Calculated properties

TiPt3SSe7 in Cm, neutral Se vacancy (site 3 of 7), 24-atom cell, from the pure elements by HSE06+D3(BJ) (remark: doubtful: it includes the strain energy of another functional's geometry) -> E_form 2.47 eV